Simulation summary

With r²SCAN+rVV10, we obtain for isolated Mo_ad on Ir(111) with a 1/4 ML C adlayer (remark: not checked against measurements; the search for paths was incomplete; a lower route may have been missed; the added element's arrangement is assumed) an Ea for hopping along the fast-diffusion direction of 1.644 eV.
With r2SCAN, we obtain for the (Ge_{Ga}–Mn_{Ga}) defect complex in gallium(III) nitride (GaN) (spin state with total moment 4 μB for defect charge +1 and 5 μB for defect charge 0) (remark: such values missed their lab check) a FWHM at 0 K of the luminescence from electron capture by a centre of charge +1 of 0.46 eV.
Calculations on the (V_{Ga}–H_{i}) defect complex in gallium(III) phosphide (GaP) (charge 0, spin 1, about C3v symmetry, nucleus: P with 4 Ga at 2.36 to 2.38 Å, 3.91 Å from the atom with the most spin, mean of 6 alike) with PBEsol on HSE06 geometries (remark: the isotropic part lacks core polarization; in a test radical the isotropic part was over 25% off the all-electron value) yield an isotropic ³¹P hyperfine coupling constant of 12.3 MHz and an anisotropic part of the ³¹P hyperfine tensor, (A∥ − a_iso)/2 of 8.58 MHz.
With HSE06 on r²SCAN geometries, we obtain for an O atom (bonded to 1 In and 3 Zn at 1.97 to 2.14 Å) in amorphous In-Ga-Zn-O (In:Ga:Zn = 1:1:4) (defect-free quenched configuration #6) (remark: such values missed their lab check; a learned potential made the glass) an oxygen-17 quadrupolar coupling C_Q of -2.20 MHz.
With PBEsol ΔSCF on HSE06 geometries, we obtain for an N atom (bonded to 4 Ga at 1.92 to 1.97 Å; 3.2 Å from the defect's centre; 6.0 Å into the GaN from the interface at the N face (000-1) of GaN) at an N vacancy (charge +1; 6.0 Å into the GaN from the interface at the N face (000-1) of GaN) in a stack of Si3N4/GaN structure with polar interfaces (remark: atoms' shifts narrowly missed their lab check; one small model of the interface) a N 1s CLS vs. the same atom with the defect absent of 0.38 eV, a N 1s ΔBE, initial-state part (with defect minus without, same atom) of 0.48 eV and a N 1s chemical shift due to final-state effects, relative to the same atom in the defect-free system of -0.10 eV.
With RPBE on r²SCAN geometries, we obtain for Cd migration by the vacancy mechanism in MoP in P-6m2 (on P's site, paired with a vacancy of P) (remark: not checked against measurements) a solute–vacancy binding enthalpy at 0 K (positive when the pair is bound) of 0.07 eV.
Calculations on the aqueous cleavage of the B-O bond of [BF3-OSiH3]⁻ (a cluster model of borosilicate glass) by OH⁻ (3 further explicit waters, etchant at 1 mol/L, direct path with no adduct) with B3LYP-D4/C-PCM (remark: this method missed its lab check; continuum solvation is poor at so high a charge) yield a ΔG(lower → upper point) at T = 25 °C using the barrier-determining pair from ωB97M-V of 198.6 kJ/mol.
With PBEsol with a finer k-mesh on r²SCAN+rVV10 geometries, we obtain for (001)-oriented polar orthorhombic HfO2 (space group Pca2_1) between short-circuited titanium-terminated TiN(111) electrodes (8 cation planes thick, rock-salt TiN strained to fit the film, abrupt single-domain model, polarization counted from cubic fluorite, with 1/2 O added for each outermost cation at its top interface, polarized away from the top interface) (remark: the same calculation in HSE06 missed its lab check) an electron barrier height for polarization directed away from the interface of 0.85 eV, an electron barrier height for polarization directed toward the interface of 1.16 eV, a hole barrier height for polarization directed away from the interface of 3.55 eV and a φBp at the interface where P points from the film into the electrode of 3.24 eV.
Calculations on the gas-phase dissociative electron attachment e⁻ + CoCp(PF3) → Co(PF3) + Cp⁻ with ωB97M-V//ωB97X-D3(BJ) (remark: not checked against measurements; spin-contaminated) yield a reaction threshold energy from thermochemistry at 0 K of 2.22 eV.
Calculations on a 6-atom Mo cluster on bare monoclinic ZrO2(-111) (lowest form found, unreacted with the surface) with rev-vdW-DF2 (remark: the same calculation in r2SCAN+rVV10 missed its lab check; rests on an intact structure that is metastable against reacting with the surface) yield an energy released per atom when isolated adatoms aggregate into the cluster (positive if exothermic) of 2.69 eV and an energy cost of splitting off one atom as an isolated adatom of 3.53 eV.
With PBE0-D3(BJ)//ωB97X-D3(BJ), we obtain for the gas-phase reaction Ru(C2H5)Cp(CO)2 + Si(OH)(OSiH3)3 → Ru(C2H5)(OH)(CO)2 + Si(OSiH3)3(cyclo[CHCHCHCHCH]) (second reactant: a molecular model of a lone silanol; surface modeled: silica) (remark: not checked against measurements) a heat of reaction ΔH at 298 K of 256.7 kJ/mol.
Calculations on the band of the C-C stretch of CH3 bonded to C (the highest in wavenumber of 3 such; 3 modes per cell) at the reacting site after the step Si-H* + Hf(NEt2)4 → Si-Hf(NEt2)3* + HNEt2 on Si(100)-(2×1)-H phase with all dimers doubly occupied as H–Si–Si–H (supercell cross-section 1.2 nm²) with r²SCAN+rVV10 (remark: the product may have lower forms) yield an average bond length for the stretching mode of 1.521 angstrom, a Cartesian IFC between the bonded atoms in the bond direction of 18.2 eV/Å² and an assigned motion's contribution to the vibrational band of 51 %.
Calculations on isolated Co_ad on Ru(0001) with a 1/4 ML O adlayer with r²SCAN+rVV10 (remark: functionals disagree on its spin; the slab's magnetism may be an artefact; the added element's arrangement is assumed) yield a nearest-neighbor Ru distance at the lowest-energy site of 2.46 angstrom, a had at the global-minimum site (zero at the clean surface's outermost atom) of 0.84 angstrom, a Bader partial charge at the energetically preferred site of 0.35 e and an adatom local spin magnetic moment, magnitude, by Hirshfeld analysis at the energetically most favourable site of 2.10 μB.
With transition-state theory on rev-vdW-DF2, we obtain for a single F atom adsorbed on clean RuO2(110) (remark: the same calculation in r2SCAN+rVV10 missed its lab check on barriers) a surface-diffusion hop rate per path, second-lowest-barrier direction, 25 °C of 1.1e-33 s⁻¹, a surface-diffusion hop rate per path, second-lowest-barrier direction, 100 °C of 1.5e-24 s⁻¹, a surface-diffusion hop rate per path, second-lowest-barrier direction, 250 °C of 3.8e-14 s⁻¹ and a surface-diffusion hop rate per path, second-lowest-barrier direction, 400 °C of 2.3e-08 s⁻¹.
With HISS, we obtain for the (N_{C}–O_{C}) defect complex in 4H-silicon carbide (h and k C sites, moment 0 μB for q = +1 and 1 μB for q = 0, metastable structure for q = +1) (remark: one charge is never the lowest (negative U); one vibration describes it poorly; such values missed their lab check) a Huang-Rhys parameter for charge state +1, from the relaxed geometry of charge state 0 of 24, a 1D effective phonon energy ħΩ, charge +1, +1/0 CCD of 45 meV, a 1D effective phonon energy ħΩ, charge 0, +1/0 CCD of 38 meV and a free-to-bound emission linewidth at 0 K (hole capture in charge state 0) of 0.37 eV.
With B2GP-PLYP-D3(BJ)//ωB97X-D3(BJ), we obtain for gaseous Nb(tBu)F4 (name: (tert-butyl)tetrafluoroniobium) (remark: not checked against measurements; the ion is at best metastable) an AIE of 8.72 eV.
With r²SCAN+rVV10, we obtain for a shorted VN/PbTiO3/VN ferroelectric capacitor (tetragonal P4mm film, all layers (001)-oriented) (16 cation planes thick, ending in TiO2 below and PbO above, rock-salt VN strained to fit the film, abrupt single-domain model, polarized toward the top interface, planes counted from the interface that the polarization points away from) (remark: not checked against measurements; the electrode is strained by up to 5.3%) an out-of-plane polar cation–anion displacement in cation layer 13 of 0.33 angstrom, an out-of-plane polar cation–anion displacement in cation layer 14 of 0.43 angstrom, an out-of-plane polar cation–anion displacement in cation layer 15 of 0.32 angstrom and an out-of-plane polar cation–anion displacement in cation layer 16 of 0.32 angstrom.
With rev-vdW-DF2//r²SCAN+rVV10, we obtain for the etch step (*O)3SiF + HBr(g) → (*O)2SiBrF + *OH (HBr breaking the Si-O back bond) on amorphous SiO2 with 4.1 OH per nm² (at the Si that starts bonded to F at 1.58, O at 1.60, O at 1.61 and O at 1.63 Å, whose 1.63 Å bond breaks, 1.45 nm² cell) (remark: r2SCAN+rVV10 missed its lab check on barriers; one patch of a glass that a learned potential made; one site of one small amorphous model; the reference surface relaxed to a lower form; the surface is metastable, as it has a lower form) an activation energy from the adsorbed state of 1.18 eV, a TS energy relative to isolated reactants of 0.91 eV, a reverse activation energy of 1.52 eV and an overall activation barrier ΔE‡ (largest uphill difference between any state and a subsequent one) of 1.18 eV.
With DD-RSH-CAM, we obtain for the Gd_{Si} defect in hafnium orthosilicate (HfSiO4) in I41/amd, no. 141 (remark: a charge may not be stable; this method missed its lab check on levels) a zero-phonon line for electron capture in charge state 0 of 5.90 eV, a relaxation energy for electron capture in charge state 0 of 1.81 eV, an average phonon energy for electron capture in charge state 0 of 92 meV, a Huang–Rhys factor (lower bound) for electron capture in the 0 charge state of 19.7, a classical barrier height Eb for radiationless electron capture at defect charge 0 of 2.32 eV and a luminescence band maximum for radiative capture of an electron by the defect with charge 0 of 4.09 eV.
With PBEsol on r²SCAN geometries, we obtain for the Sc_{Hf} defect in hafnium monocarbide (HfC) in Fm-3m, no. 225 (remark: not checked against measurements) a Sc impurity formation energy, referenced to bulk Sc and bulk Hf of 1.08 eV.
Calculations on zinc hopping between interstitial positions in wurtzite beryllia (path: the lowest for long-range travel within one plane, charge 0) with PBEsol (remark: a rival form or path lies close; not checked against measurements) yield a ΔVm (> 0 if the migration barrier rises under compression) of 1.9 Å^3, a strain derivative of the migration barrier for biaxial strain in the (001) plane (tensile positive) of 38 meV/%, a minimum strain derivative of the migration barrier over orientations, uniaxial stress along [100] (tensile strain positive) of -11 meV/% and a maximum strain derivative of the migration barrier over orientations, uniaxial stress along [100] (tensile strain positive) of 34 meV/%.
With r2SCAN, we obtain for Pd substituting on the Cu site at the (211) twin interface in the θ phase CuAl2 (1 solute atom per 0.74 nm²) (remark: not checked against measurements) a Rice-Wang strengthening energy per solute atom (positive = strengthening, negative = embrittling), solute left at its as-cleaved site of 0.04 eV, a change in the Griffith work of interfacial separation due to the solute (solute left at the site where cleavage finds it) of 0.01 J m-2 and a segregation energy at the free surface without solute redistribution after cleavage, zero at a substitutional site in bulk CuAl2 (negative = segregates) of -0.13 eV.
With rev-vdW-DF2//r²SCAN+rVV10, we obtain for the etch reaction LaF3(s) + 2 CH3SH(g) → LaF(SCH3)2(g) + 2 HF(g) of bulk LaF3 crystal in P-3c1 (remark: only r2SCAN+rVV10 has a lab check's verdict) an overall reaction energy per removed atom of 5.85 eV.
Calculations on a perfect crystal of CsCl-type RuAl (pulled normal to (111) at 0 K with the lateral lattice held and no shear, in its smallest cell, which allows no slip, tension positive) with PBEsol yield an axial stress at an applied strain of 18% of 31.5 GPa, an axial stress at an applied strain of 21% of 32.4 GPa, an axial stress at an applied strain of 24% of 32.5 GPa, an axial stress at an applied strain of 27% of 32.7 GPa, an axial stress at an applied strain of 30% of 32.8 GPa and an axial stress at an applied strain of 33% of 32.9 GPa.